First-principles data

At the SevenNet-l3i5 (machine-learned potential) level, Zr₄Ti₂Ge₃ (space group Amm2, #38) shows a formation energy of -0.6 eV/atom. According to MS-B86bl, Sb6S4Te5 (space group C2/m) (remark: doubtful: it includes the strain energy of another functional's geometry) has a formation energy of -0.1 eV/atom.